DFT results

Compound  Functional  Shortest bond from adsorbate Ru to surface Al [Å]  Shortest bond from adsorbate O to surface Al [Å]  Shortest bond from adsorbate Cl to surface Al [Å]  Longest Ru-C bond length within the adsorbate [Å]  Longest C-C bond length within the adsorbate [Å]  Longest C-O bond length within the adsorbate [Å]
Ru(CH<sub>3</sub>CH(CH<sub>2</sub>)CH<sub>3</sub>)Cl(CO)<sub>3</sub> on the Al termination of RuAl(100)  rev-vdW-DF2  2.81  2.08  2.33  2.21  1.54  1.21